We ran HSE06 on Pb₆TeSe₃Br₄ [P1, #1] (remark: doubtful: it includes the strain energy of another functional's geometry) and found that its ΔH_mix relative to Pb₃Te₂Br₂ (C2/m) and Pb₃Se₂Br₂ (C2/m) is 4.417 meV/atom.